Computed values

Calculations on Ba3Ti2S7 (I4/mmm) (under an applied pressure of 0.5 GPa) with PET-OMAD-S (machine-learned potential) yield a volume of 23.2 Å3/atom.
With GW (G₀W₀@PBEsol), we obtain for In3GaAl2As6 (P-4m2) a calculated energy gap of 1.03 eV.
Calculations on LaZrCo2Si2 (P-3m1) with HSE yield a lowest zone-centre optic mode frequency (negative when imaginary) of 90.21 1/cm.
With GGA-PBEsol, we obtain for Ti4PdHg (P4/mmm) a calculated energy gap of 0.00 eV.
Calculations on Pd2InAl (P63/mmc) with TPSS yield a calculated energy gap of 0.00 eV.
Calculations on HfMnAuRh (F-43m) (using the HfMnRuRh cell parameters) with GGA-PBEsol yield a net magnetization of 1.03 Bohr magnetons per atom.
Calculations on Cu7Al (Fm-3m) with r2SCAN+D3(BJ)-ATM yield a volume of 11.6 Å3/atom.
With r²SCAN, we obtain for CaNi2Sn2O7 (I4/mmm) (remark: not the ground state) a volume of 11.7 Å3/atom.